Simulation summary

GW (G0W0 from r2SCAN) run on Li6Nb2O7 (C2/c), start: r²SCAN finished: calculated electronic band gap = 1.4 eV
r2SCAN meta-GGA run on VGa24In7N32 (P-43m, cubic), (1 1 0) surface finished: specific surface energy = 1.8 J m-2